Computed values

LuScCu₂O₂S₂ (P4mm, No. 99) / r²SCAN (remark: without LO-TO splitting) / ω_max(Γ) 584 1/cm
In₂Al₂PSb₃ (R3m, No. 160), -1% biaxial strain in the (0001) plane / PET-OMat-S (machine-learned potential) (remark: without LO-TO splitting) / ω_max(Γ) 403 1/cm